Calculated properties

bare Mo(110) vs. amorphous Si3N4, NH2 and NH densities 4.3 and 4.3 nm⁻², initial uptake of bis(acetylacetonato)dioxomolybdenum after the inhibitor acetylacetone (enol) (100 Pa; a layer with a one-molecule gap in each cell wherever it stays), gas-phase precursor at a pressure of 10 Pa by transition-state theory on rev-vdW-DF2//r2SCAN+rVV10 (no better than guessing on published processes) (remark: this method missed its lab check on sticking probabilities; first steps on ideal surfaces, not a film's selectivity; one patch of a glass that a learned potential made; the slab has a lower form; this approach missed its lab check on selectivity; uptake on Mo(110) may be too high; uptake on Si3N4 may be too low) -> log10 of the relative uptake rate on Mo(110) versus Si3N4 at 150 °C 3.0, log10 of the relative uptake rate on Mo(110) versus Si3N4 at 250 °C 3.8, log10 of the relative uptake rate on Mo(110) versus Si3N4 at 350 °C 4.2
a free-standing (100) film of 6 cation layers cut from θ (C2/m) Al2O3, indexed on a 11.8 × 2.9 × 5.6 Å cell, 2×1 cell, with 2 × (O replaced by 2 F) on each face per 33 Å² cell by r2SCAN+rVV10 (remark: not checked against measurements) -> effective coordination number in cation layer 1 from the surface, averaged over both faces 4.6, effective coordination number in cation layer 2 from the surface, averaged over both faces 4.9, effective coordination number in cation layer 3 from the surface, averaged over both faces 4.9
aqueous cleavage of the Si-H bond of Si(SiH3)3-H (a cluster model of silicon) by water (helped by ethylenediamine), 3 extra explicit H2O, [etchant] = 1 M, associative pathway by r2SCAN-D4/SMD//B3LYP-D4 (remark: this method missed its lab check; the change with temperature is unreliable) -> log10 of the per-bond transition state theory rate in s⁻¹ at 80 °C in 1 M etchant 0.0
the reaction Ru(Cp)* → Ru(cyclo[CCHCHCHCH])* + H* on Ru(10-15) by rev-vdW-DF2 (remark: the barrier may be far too high, as the path may not begin at the reactant's lowest pose) -> d(C–H) at the transition state for the bond being cleaved 1.53 angstrom, rigid-slab imaginary frequency at the first-order saddle point, given as a positive number 954 1/cm, total net Bader charge of the adsorbed species in the TS geometry -0.11 e, ZPVE correction to the forward barrier height -0.14 eV
gaseous SiN⁺, cation of: silicon mononitride by ωB97M-V//ωB97X-D3(BJ) -> lowest-energy spin multiplicity 3
gas-phase fragmentation of VOF2⁺ to F⁺ and neutral VOF by ωB97M-V//ωB97X-D3(BJ) (remark: not checked against measurements) -> 0 K dissociation energy 12.39 eV
monoclinic Ga2O3, N at an interstitial site (N_i), charge +2, spin 1/2, about C1 symmetry, nucleus: Ga with 3 O at 1.79 to 1.82 Å and 1 N at 1.98 Å, 1.98 Å from the atom with the most spin by DFT-HSE06 -> e²qQ/h for ⁶⁹Ga 58.0 MHz, η_Q 0.12, net unpaired spin inside the atomic Voronoi polyhedron -0.001 electrons, PAW-sphere s spin population of the atom -0.003 electrons, p-projected spin magnetization within the atom's PAW sphere -0.007 electrons, d-orbital spin population in the atom's PAW sphere 0.002 electrons
InGaZnO4 in the amorphous state, In atom (neighbours O at 2.13, 2.13, 2.18, 2.20, 2.23 and 2.37 Å; nearest metal Ga at 2.99 Å; 4.37 Å from the defect) at interstitial H (charge 0; as H on metal; nearest metals Zn at 1.7 Å, In at 2.2 Å, Ga at 2.7 Å, Ga at 3.1 Å and Ga at 3.2 Å) by LAK on r2SCAN geometries (remark: a learned potential made the glass; the structure isn't a minimum in HSE06; the isotropic part lacks core polarization; this form is never the stable one in HSE06) -> isotropic part of the ¹¹⁵In hyperfine tensor -29.7 MHz, principal ¹¹⁵In hyperfine coupling constant of least magnitude -29.0 MHz, principal value of A(¹¹⁵In) with the second-largest magnitude -29.7 MHz, principal hyperfine parameter A_ii of ¹¹⁵In (largest in magnitude) -30.2 MHz
diamond cubic Si in Fd-3m, C–Cr complex (C_Si–Cr_i), lowest-energy structure taken separately for each charge by DFT-HSE06 (remark: the pair may not be bound) -> CTL (+1/0) referenced to the valence band edge, cell volume changed hydrostatically by -1.5% 0.675 eV, CTL (+1/0) referenced to the valence band edge, cell volume changed hydrostatically by +1.5% 0.547 eV, ε(+1/0) − E_VBM at -2% (001) biaxial strain, lowest-energy orientation 0.665 eV, ε(+1/0) − E_VBM at +2% (001) biaxial strain, lowest-energy orientation 0.342 eV, ε(+1/0) − E_VBM for the lowest-energy orientation under [110] uniaxial stress at -1% strain 0.517 eV, ε(+1/0) − E_VBM for the lowest-energy orientation under [110] uniaxial stress at +1% strain 0.472 eV
amorphous In-Ga oxide (In:Ga = 1:5), O atom (of a hydroxyl; neighbours Ga at 2.07 Å (which has 5 O), In at 2.24 Å (6 O), In at 2.26 Å (6 O); H at 0.978 Å; 0.98 Å from the defect) at interstitial H (charge +1; as a hydroxyl; nearest metals In at 2.4 Å, Ga at 2.5 Å, In at 2.6 Å, Ga at 3.0 Å and Ga at 3.4 Å) by r2SCAN ΔSCF (remark: a learned potential made the glass; without the cell's charged background, about 0.2 eV higher per unit of positive charge) -> O 1s core-level binding energy shift relative to the O average in the defect-free film 1.14 eV
first transition state in the aqueous cleavage of the Ge-Si bond of Ge(OSiH3)3-SiH3 (a cluster model of SiGe under its native oxide) by HF2⁻, 3 further explicit waters, etchant at 1 mol/L, associative path; at this point: Ge-F forms and 2 H transfers by B3LYP-D4/C-PCM -> length of the Ge–Si bond to the leaving group 2.378 angstrom, magnitude of the imaginary frequency ν‡ 151 1/cm, d(Ge–F) of the forming bond 2.656 angstrom, attack angle relative to the bond to the leaving group 68 °
ZrCp(NMe2)3 adsorbed on bare Ir(111), molecularly adsorbed at 0.98 per nm² by r2SCAN+rVV10 (remark: at best metastable, as a reacted form is lower in r2SCAN+rVV10) -> adsorption-induced deformation energy of the surface 1.06 eV, molecular deformation energy on adsorption 1.67 eV, adsorbate-surface interaction energy E_int at the adsorbed geometry -6.15 eV, dispersion component of the adsorption energy from the nonlocal correlation functional -1.63 eV
gaseous MnOBr, name: bromooxomanganese by ωB97X-D3(BJ) -> harmonic vibrational frequency of mode 1 of 4 (ascending order) 76 1/cm, harmonic vibrational frequency of mode 2 of 4 (ascending order) 101 1/cm, harmonic vibrational frequency of mode 3 of 4 (ascending order) 295 1/cm, harmonic vibrational frequency of mode 4 of 4 (ascending order) 600 1/cm
first transition state in the aqueous cleavage of the Si-Si bond of SiF-Si at a corner of a ten-atom cage cut from silicon and capped with H, as on a (111) face (a cluster model of silicon) by water, 3 further explicit waters, in pure water, associative path; at this point: Si-O forms by B3LYP-D4/C-PCM -> d(Si–Si) for the bond to the leaving group 2.425 angstrom, magnitude of the imaginary frequency ν‡ 73 1/cm, d(Si–O) of the forming bond 1.897 angstrom, attack angle relative to the bond to the leaving group 85 °
conversion of surface-bound Al(CH3)3I and MoI3 into surface-bound Al(CH3)2I and Mo(CH3)I3 on Mo(110) by optB88-vdW//rev-vdW-DF2 (remark: the same calculation in rev-vdW-DF2 missed its lab check; an adsorbate has partly split; a pose with a barely broken bond is lower; a bond is so stretched that an adsorbate may be little more than its pieces; close to its periodic image, so may depend on the cell's size; the barrier may be far too high, as the path may not begin at the reactant's lowest pose; only an estimate, as no saddle converged; a reactant or product has no intact minimum) -> activation barrier with respect to the separately adsorbed reactants 0.55 eV
adsorbate layer of NO on Mo5Si3(110) with Si termination, surface cell area 1.01 nm² by harmonic free energies on RPBE//rev-vdW-DF2 (remark: not checked against measurements; rough, and ignores reactions) -> equilibrium adlayer density at 200 °C in 10 Pa NO 4.0 per nm², equilibrium adlayer density at 300 °C in 10 Pa NO 4.0 per nm², equilibrium adlayer density at 400 °C in 10 Pa NO 4.0 per nm²
Al2SiO5 in the amorphous state, one N2 molecule, bottleneck geometry for a single cell: centre to nearest atom of the empty glass 1.95 Å, ring composition 3 Al, 3 Si and 6 O, shortest guest–glass separation N···O 2.25 Å by rev-vdW-DF2 on r2SCAN+rVV10 geometries (remark: not checked against measurements; a learned potential made the glass; bonds of the glass change; the top is approximate, as no saddle converged) -> E_a for permeation (highest transition state on the easiest route through the glass vs. the free gas) 3.22 eV
an isolated pair of neutral S and Zn atoms, lowest electronic state found, relative to the separate atoms by scalar-relativistic r2SCAN (remark: not checked against measurements) -> E_int at R = 0.2 Å 9091.4 eV, E_int at R = 0.25 Å 5676.9 eV, E_int at R = 0.3 Å 3680.7 eV, E_int at R = 0.35 Å 2469.2 eV, E_int at R = 0.4 Å 1723.4 eV, E_int at R = 0.45 Å 1249.6 eV
Cl adsorbed on clean AlN(10-10), coverage 2.2 nm⁻², reaction HCl(g) → Cl(surface) + 1/2 H2(g), 0.93 nm² surface cell by rev-vdW-DF2//r2SCAN+rVV10 (remark: not checked against measurements) -> mean energy change of the reaction on going from zero to this coverage -0.86 eV
cubic AlAs, substitutional W impurity at the Al site (WAl), q = +1, 2 unpaired spins by DFT-r2SCAN -> diagonal element of the isotropic on-site force-constant matrix of W 16.6 eV/Å²
(La, Al) co-doped Ruddlesden-Popper Sr3Ti2O7 (2 La on Sr sites and 2 Al on Ti sites per 2 formula units), lowest arrangement found, stress-free, space group Cmcm by r2SCAN+rVV10 (remark: not checked against measurements) -> effective number of nearest neighbors around La 12.0, greatest distance of any La atom from its ideal site 0.01 angstrom, average bond length d_av of Al 1.901 angstrom, d_min of Al bonds 1.892 angstrom, effective number of nearest neighbors around Al 6, greatest distance of any Al atom from its ideal site 0.05 angstrom
rhombohedral AlF3, substitutional Si impurity at the F site (SiF) by DD-RSH-CAM -> minimum Si–Al interatomic distance in charge state 0 2.33 angstrom, Si displacement from the ideal lattice site, charge state 0 0.97 angstrom, minimum Si–Al interatomic distance in charge state -1 2.32 angstrom, Si displacement from the ideal lattice site, charge state -1 1.21 angstrom, minimum Si–Al interatomic distance in charge state -2 2.28 angstrom, Si displacement from the ideal lattice site, charge state -2 1.17 angstrom
bare NiSi(010), in the setting Pnma, whose b is the shortest axis, Cl atom (bonded to Si, and to Ni of the surface; one of 2 alike) of intact adsorbed SiMeCl3, coverage 0.89 per nm² by r2SCAN+rVV10 (remark: the thin slab distorts; the surface is metastable, as it has a lower form; at best metastable, as a reacted form is lower) -> Cl–Si bond length 2.41 angstrom, Cl–Ni(surf) bond length 2.35 angstrom, height h above the top non-H atom of the adsorbate-free slab 2.1 angstrom
hydrogenated amorphous silicon carbonitride (SiCN:H) with 39% H (modelled as Si36N22C28H54), reaction Si-H + H2 → Si-H + H2 of one molecule with one Si-H bond, at one 1.48 Å bond picked for a low transition state, with the attacked Si bonded to 1 H and 3 C, and the leaving H to 1 Si by transition-state theory on r2SCAN+rVV10 (remark: not checked against measurements; the glass is a bond-switching model; other bonds change too; the highest of 2 saddles; rough, as the saddle's unstable mode wasn't resolved; no tunnelling or back reaction) -> log₁₀(k_0/s⁻¹) at 25 °C, with the zero-point term absorbed into the prefactor k_0 11.6, log10 rate coefficient (s⁻¹, molecule already at the bond, 400 °C) -0.8, reaction rate per bond at 400 °C in equilibrium with a gas reservoir at 1 bar (log10 of the value in s⁻¹) -7.4, log₁₀(k_0/s⁻¹) at 400 °C, with the zero-point term absorbed into the prefactor k_0 11.2, log10 rate coefficient (s⁻¹, molecule already at the bond, 900 °C) 4.2, reaction rate per bond at 900 °C in equilibrium with a gas reservoir at 1 bar (log10 of the value in s⁻¹) -1.5